Within r²SCAN+rVV10, antifluorite Li2O(111) on a rhombohedral Ga2O3(01-12) substrate, fit 2 is found to have an interface separation energy of 1.38 J m⁻², a shortest film–substrate distance of 1.92 angstrom and an interface dipole (ID) of -2.05 eV. orthorhombic Ru2Si(001) on a GaSe(0001) (P63/mmc) substrate was studied in r²SCAN+rVV10 (remark: this method failed a lab check: work of separation), where its interface separation energy equals 0.581 J m⁻². Mo(110)/N-terminated Ta2N(−12−11) was studied in r²SCAN+rVV10, where its work of interfacial separation per unit area equals 4.27 J m⁻², its work of adhesion (capped at twice the metal surface energy) equals 4.27 J m⁻², its equilibrium contact angle equals 74.5 degrees and its separation between the metal and substrate slabs equals 1.48 angstrom. Within r²SCAN+rVV10, F-43m NbRuSb(110) on I-42d CuAlTe2(110) is found to have an interface separation energy of 1.94 J m⁻², a shortest film–substrate distance of 2.57 angstrom and an interface dipole (ID) of 0.137 eV. cubic ZnS(110) on a cubic Lu2O3(110) substrate was studied in r²SCAN+rVV10, where its interface separation energy equals 1.53 J m⁻², its shortest film–substrate distance equals 1.94 angstrom and its interface dipole (ID) equals 2.66 eV. tetragonal BaMoO4(001) on a rhombohedral NaYS2(10-14) substrate was studied in r²SCAN+rVV10, where its interface separation energy equals 0.872 J m⁻², its shortest film–substrate distance equals 2.31 angstrom and its interface dipole (ID) equals -0.481 eV. Within r²SCAN+rVV10, antifluorite Mg2Si(111) on a cubic BaO(100) substrate is found to have an interface separation energy of 0.988 J m⁻², a shortest film–substrate distance of 1.95 angstrom and an interface dipole (ID) of 2.28 eV. hexagonal WB2(0001) on a stannite Cu2CdGeTe4(001) substrate was studied in r²SCAN+rVV10 (remark: this method failed a lab check: work of separation), where its interface separation energy equals 2.53 J m⁻². orthorhombic SiS2(010) on a tetragonal AlGaAs2(001) [zincblende (100)] substrate was studied in r²SCAN+rVV10, where its interface separation energy equals 0.305 J m⁻², its shortest film–substrate distance equals 3.09 angstrom and its interface dipole (ID) equals -0.696 eV. cubic LaTe(100) on a hexagonal Co(0001) substrate was studied in r²SCAN+rVV10, where its interface separation energy equals 1.83 J m⁻², its shortest film–substrate distance equals 2.63 angstrom and its ΔΦ (LaTe relative to Co) equals -1.99 eV. bcc Li(110) on a rhombohedral Ni3C(01-12) substrate was studied in r²SCAN+rVV10, where its interface separation energy equals 2.63 J m⁻², its shortest film–substrate distance equals 2.38 angstrom and its ΔΦ (Li relative to Ni3C) equals -1.33 eV. fcc Cu(100) on a γ-Sr2GeSe4(010) substrate was studied in r²SCAN+rVV10 (remark: this method failed a lab check: work of separation), where its interface separation energy equals 0.848 J m⁻².